Simulation summary

Ba2TiSnO6 (P4/mmm), +1% biaxial strain in the (001) plane
functional: rigid-ion Morse (force field)
cell volume per atom: 14 Å3/atom

InGaNSb (R3m)
functional: PBE
cell volume per atom: 22 Å3/atom